Within HSE06, the Ag interstitial (Ag_i) in tetragonal BaTiO3 [No. 99] (remark: the perfect host is probably unstable at 0 K; a lower state may be missing; this method missed its lab check on levels) is found to have a ZPL (h⁺ capture at q = +1) of 1.82 eV, a lattice reorganization energy λ (h⁺ capture, initial q = +1) of 1.02 eV, a mean energy of the phonons coupled to hole capture by a centre of charge +1 of 60 meV, a Huang–Rhys factor S (lower bound, hole capture, q = +1) of 17.1, a classical activation energy for non-radiative capture of a hole by the defect with charge +1 of 0.16 eV and an emission peak energy for radiative hole capture in charge state +1 of 0.80 eV.

the gas-phase ligand exchange Ta(N(CH3)2)5 + Si2H6 → TaH(N(CH3)2)4 + CH3N(CH3)SiH2SiH3 was studied in PBE0-D3(BJ)//ωB97X-D3(BJ) (remark: not checked against measurements), where its activation enthalpy ΔH‡ at 298 K for the singlet pathway from isolated reactants equals 28.8 kJ mol⁻¹.

Within HSE06, bismuth on the aluminum site in cubic Al8SbAs7 [F-43m] (ordered alloy, 16e, As×4 at 2.48 Å on average) is found to have a closest bismuth–arsenic distance, charge state +2 of 2.71 Å, a distance of the Bi atom from the lattice site, charge +2 of 0.06 Å, a closest bismuth–arsenic distance, charge state +1 of 2.75 Å, a distance of the Bi atom from the lattice site, charge +1 of 0.01 Å, a closest bismuth–arsenic distance, charge state 0 of 2.78 Å and a distance of the Bi atom from the lattice site, charge 0 of 0.12 Å.

Within harmonic transition-state theory on RPBE//rev-vdW-DF2, the reaction Co(tmeda)* → Co(CH3N(CH2)CH2CH2N(CH3)CH3)* + H* on Al/Co-terminated CoAl(110) precovered with 5.5 AlCl per nm² (0.91 nm² cell, tmeda: tetramethylethylenediamine) (remark: an adsorbed state may be short-lived) is found to have a 200 °C forward rate constant, log10(k/s⁻¹) of -4.1, a 300 °C forward rate constant, log10(k/s⁻¹) of -1.3, a 400 °C forward rate constant, log10(k/s⁻¹) of 0.7 and a base-10 logarithm of the per-site reverse rate constant in s⁻¹ at 300 °C and unit coverages of 8.8.

Within PBE0-D3(BJ)/SMD//B3LYP-D4, Si–N bond cleavage in the silicon nitride cluster model Si(NHSiH3)2(OH)-NHSiH3 by F⁻ with NH4⁺ in aqueous solution (3 further explicit waters, etchant at 1 mol/L, its parts already together, associative path) (remark: this method missed its lab check) is found to have an activation free energy from the separated reactants to the first transition state (Si–F bond formation) at 25 °C of 49.0 kJ mol⁻¹, a free energy of intermediate 1 (adduct) at 25 °C with respect to the separated reactants of 34.9 kJ mol⁻¹, a ΔG(separated reactants → TS2) at 25 °C (H transfer) of 45.9 kJ mol⁻¹, a ΔG of the second intermediate vs. separated reactants (adduct, 25 °C) of 28.4 kJ mol⁻¹ and a Gibbs free energy of TS3 (Si-N bond cleavage) relative to the separated reactants at 25 °C of 31.2 kJ mol⁻¹.

Within r2SCAN-D4//ωB97X-D3(BJ), the precursor complex in the gas-phase ligand metathesis of RuF5 with Al(CH3)2Cl giving RuClF4 and Al(CH3)2F (quartet) (remark: not checked against measurements) is found to have an enthalpy relative to the separated reactants at 298 K of -109.5 kJ mol⁻¹.

Ru(acac)2(CO)2* -> Ru(acac)2(CO)* + CO* on Ru(10-15), O precoverage 5.9 per nm² (1.69 nm² cell, acac: acetylacetonate) was studied in harmonic transition-state theory on RPBE//rev-vdW-DF2 (remark: the layer rearranges into a higher form than its reference, and a lower one may exist; the search may have missed a lower arrangement of the layer; any barrier to entering the layer is left out; may be too fast, as any rise to the separated fragments isn't counted), where its log10 of the reactive sticking coefficient at 300 °C, neglecting site blocking by the layer equals -23.6.

the gas-phase dissociative ionization e⁻ + BMe2(CH2SiMe3) → BMe2⁺ + CH2SiMe3 + 2 e⁻ was studied in ωB97M-V//ωB97X-D3(BJ) (remark: not checked against measurements), where its reaction threshold energy from thermochemistry at 0 K equals 10.44 eV.

An N atom (in H3N2; bonded to 2 H and N, and to Ti of the surface) of the adsorbed product of the step N2H4 → NHNH2* + H* (N2H4 dissociates at a bond to H) on bare rutile-phase TiO2 (110) substrate (coverage 0.87 per nm²) was studied in HSE06 ΔSCF on r2SCAN+rVV10 geometries (remark: the product may have lower forms), where its EB(N 1s) (adsorbate-free surface E_vac = 0, calibrated to one experimental line) equals 406.49 eV.

Within HSE06, near-interface H interstitial in Al2O3/Si(001) (3.7 Å into the Si from interface 1, the upper (001) face of Si against Al2O3, bonded to 2 Si at charge +1, bonded to 1 Si at charge -1) (remark: one site in one model; its depth differs with its charge) is found to have a total spin magnetisation in charge state +1 of 0.00 Bohr magnetons, a distance from the H atom to its nearest bonded neighbor, Si, in the +1 charge state of 1.585 Å and a q_IAO(H), charge state +1 of -0.10 e.

Within HSE06, polar orthorhombic (Pca2_1) HfO2, Mg on 3.12% of cation sites, compensating O vacancies on 1.56% of O sites, uncompensated O vacancies on 3.12% of O sites (stress-free, one quasi-random Hf31MgO61 cell, single domain, axis 1 the long one and 3 along the polarization as counted from fluorite) (remark: not checked against measurements) is found to have a C11 of 349 GPa, a C22 of 393 GPa, a C33 of 390 GPa, a C23 of 128 GPa, a C13 of 101 GPa and a C12 of 134 GPa.

Within transition-state theory with Eckart tunneling on ωB97M-V//ωB97X-D3(BJ), the gas-phase oxidative addition WCp2 + SiH2Cl2 → WH(SiHCl2)Cp2 (remark: this method missed its lab check on rates; part of the path wasn't followed, so the barrier may be higher; needs a change of spin, so may be far slower; overstated, as the saddle lies below the reactants; may be far slower at low pressure; strong spin-orbit coupling is left out) is found to have a log10 of the per-collision reaction efficiency for the triplet channel at 100 °C in the high-pressure limit of -6.3, a log10 of the per-collision reaction efficiency for the triplet channel at 200 °C in the high-pressure limit of -6.1, a log10 of the per-collision reaction efficiency for the triplet channel at 300 °C in the high-pressure limit of -6.0 and a log10 of the per-collision reaction efficiency for the triplet channel at 400 °C in the high-pressure limit of -5.9.